formula, symmetry, case, method, remark, highest Γ-point phonon frequency [cm⁻¹]
Cu5Ge, R32, +1.6% biaxial strain in the (0001) plane, PBEsol, without LO-TO splitting, 249
NbNiCu2, #59, -, SevenNet-0 (machine-learned potential), doubtful: it relaxed to a cell whose proportions differ from the given one's by over 8%; without LO-TO splitting, 237
Rb2Li2CaZnSe4, #21, -, r2SCAN+D3(BJ)-ATM, without LO-TO splitting, 407
n = 3 Ruddlesden–Popper Sr4Ti3O10, -, -, r2SCAN+D3(BJ), without LO-TO splitting, 749
RbCs2As, #225, -, r²SCAN, without LO-TO splitting, 84
Al4P3Sb, #156, -, GFN1-xTB (tight binding), without LO-TO splitting, 455
MgCu2SiS2Se2, #42, -, PET-OMAD-S (machine-learned potential), without LO-TO splitting, 463
SrSiSO6, P312, -, BEEF-vdW, without LO-TO splitting, 856